DFT results

Within transition-state theory on ωB97M-V//r²SCAN+rVV10, the reaction N-H* + Hf(NO3)4 → N-Hf(NO3)3* + HNO3 at a full inhibitor layer of acetic acid (bound by AcOH + NH2* → C2H3O2* + NH3; 4.3 per nm²) on a-Si$_{3}$N$_{4}$ with 4.3 NH$_{2}$/nm² and 4.3 NH/nm² (1.16 nm² supercell, gas pressure 10 Pa) (remark: not checked against measurements; from a constrained structure, not a true saddle; its edge-sharing tetrahedra may be unusually reactive; one patch of a glass that a learned potential made; the slab has a lower form; with estimated vibrations) is found to have a Arrhenius activation energy of the reaction from the adsorbed state (250 °C) of 1.61 eV, a log10 of the rate constant of the reaction from the adsorbed state in s⁻¹ (250 °C) of -2.4, a log10 of the reverse rate constant in s⁻¹ (250 °C) of 12.1 and a log10 of the reaction probability per collision (250 °C) of -10.4.